Task: estimate the r2SCAN meta-GGA result for V9Au2Al (Pmmm).
Answer: magnetic moment per atom 0.0 Bohr magnetons per atom

Task: estimate the r2SCAN+rVV10 result for PbIn2NpCl8 (P2/m).
Answer: ΔEf -1.6 eV atom⁻¹

Task: estimate the r2SCAN meta-GGA result for rhombohedral Li2Mg3GeSi (R3m, rhombohedral).
Answer: V/N 18 Å^3/atom

Task: estimate the r2SCAN meta-GGA result for WC-type CrC (P-6m2).
Answer: magnetic moment per atom 0.0 Bohr magnetons per atom

Task: estimate the r2SCAN meta-GGA result for monoclinic Zr2Ni3Zn9 (C2/c, monoclinic).
Answer: V/N 14 Å^3/atom

Task: estimate the r2SCAN meta-GGA result for tetragonal HfRhIrAl (I-4m2, tetragonal).
Answer: lightness (L*) 75, a* (CIELAB colour) 4, CIE 1976 b* coordinate 7 and CIE 1976 a,b chroma 8

Task: estimate the r2SCAN+rVV10 result for monoclinic C10H18O6 (P2_1/c, monoclinic).
Answer: pressure coefficient of the band gap dE_g/dP 106 meV/GPa, theoretical dE_g/d ln V -1.72 eV, theoretical direct band gap deformation potential ∂Eg,dir/∂ln V -1.16 eV and bulk modulus under hydrostatic loading 16.2 GPa

Task: estimate the r2SCAN+U result for tetragonal Sr2CoHfO6 (P4/mmm, tetragonal).
Answer: ΔEf -2.8 eV atom⁻¹

Task: estimate the r2SCAN+rVV10 result for Rb4Y3ScTe8 (R-3m).
Answer: average Rb Bader charge 0.77 e, average Y Bader charge 1.88 e, average Sc Bader charge 1.74 e and average Te Bader charge -1.31 e

Q: What does r2SCAN meta-GGA give for tetragonal La2ZrIr4Ge3 (P-4m2, tetragonal)?
A: The bare Drude plasma energy is 3.02 eV, the lowest principal unscreened plasma frequency is 2.32 eV, the lowest volume plasmon energy Ep is 15.32 eV, the solar absorptance αs (opaque) is 52 %, the fraction of daylight transmitted by a 10-nm-thick film is 28 % and the hyperbolic bandwidth is 0.00 eV.

Q: What does r2SCAN meta-GGA give for monoclinic Ca2ErRuO6 (P2_1/c, monoclinic) (remark: 4f levels left out)?
A: The hull distance is 0.0 meV/atom, the D_calc is 5.88 g/cc and the total magnetic moment without the 4f contribution is 0.00 μB per formula unit.

Q: What does r2SCAN meta-GGA give for tetragonal Sr2PdPt4As3 (P-4m2, tetragonal)?
A: The minimum Pt–As interatomic distance is 2.40 Å, the minimum Pd–Pt interatomic distance is 2.61 Å and the minimum Sr–Pd interatomic distance is 3.30 Å.